We ran HSE06 on IrPdCuGa in F-43m (remark: doubtful: it includes the strain energy of another functional's geometry) and found that its ΔHf is -0.4 eV per atom.

We ran PBEsol on Cd₂Ac₂AsPO₂ in Imma and found that its ΔHf is -1.8 eV per atom.

We ran r2SCAN on ordered Hf₀.₅Zr₀.₅N in P6₃/mmc and found that its ΔHf is -2.0 eV per atom.

When a freestanding sheet of Sn₄ZrS₂Se₈ in Cm (1 monolayer) is calculated with r2SCAN+D3(BJ), the ΔHf is -0.6 eV per atom.

We ran LDA on La2Lu2Te2SeS in P2/m (remark: doubtful: it includes the strain energy of another functional's geometry) and found that its ΔHf is -1.6 eV per atom.

We ran HSE06 on ordered Sr₀.₅Ca₁.₅Zn in P4mm (remark: doubtful: it includes the strain energy of another functional's geometry) and found that its ΔHf is -0.1 eV per atom.

When Fr₆H₂BrF₃ in Cm is calculated with PBEsol, the ΔHf is -1.6 eV per atom.

We ran LDA on a freestanding sheet of NiS₆F₂ in C2/m (1 monolayer) (remark: not the ground state; doubtful: it includes the strain energy of another functional's geometry) and found that its ΔHf is -0.5 eV per atom.

When Zn₈Pt in I4/mmm is calculated with vdW-DF3-opt2 (remark: doubtful: it includes the strain energy of another functional's geometry), the ΔHf is -0.1 eV per atom.

When Ag6Ga4Al2Se9S3 in P1 is calculated with r2SCAN, the ΔHf is -0.6 eV per atom.

When VTaGe in P6̄2m is calculated with HSE06, the ΔHf is -0.6 eV per atom.

When Co₅Ti in Cmmm is calculated with MACE-MPA-0 (machine-learned potential), the ΔHf is -0.1 eV per atom.

When SnGe₅Se₃Te₂S in Cm is calculated with PET-OMat-S (machine-learned potential), the ΔHf is -0.2 eV per atom.

We ran PBEsol on Sn₂VHfO₈ in Immm and found that its ΔHf is -2.3 eV per atom.

We ran TM on Ni₆Ti₂Hf₃Mg in Immm (remark: doubtful: it includes the strain energy of another functional's geometry) and found that its ΔHf is -0.4 eV per atom.

We ran SevenNet-l3i5+D3(BJ) (machine-learned potential) on Ti₃SiO₈ in P3m1 and found that its ΔHf is -2.9 eV per atom.

We ran PBEsol on B₂CS in I4̄2d and found that its ΔHf is -0.2 eV per atom.

We ran BEEF-vdW on Sr2PdAuIn4 in Amm2 (remark: doubtful: it includes the strain energy of another functional's geometry) and found that its ΔHf is -0.5 eV per atom.

We ran PBEsol on W₈TaZr₃ in P3m1 and found that its ΔHf is -0.1 eV per atom.

When Sr2IrZn in R3m is calculated with MACE-MPA-0 (machine-learned potential), the ΔHf is -0.3 eV per atom.

We ran mBEEF on TiNb3Si2 in Fmm2 and found that its ΔHf is -0.6 eV per atom.

We ran OFR2 on InPt₂Ce₂ in P4/mbm (remark: doubtful: it includes the strain energy of another functional's geometry) and found that its ΔHf is -1.0 eV per atom.

We ran LDA on LaY4P5 in Immm (remark: doubtful: it includes the strain energy of another functional's geometry) and found that its ΔHf is -1.6 eV per atom.

When ZnHgBe₂Te₂Se₂ in Cm is calculated with PBEsol, the ΔHf is -0.4 eV per atom.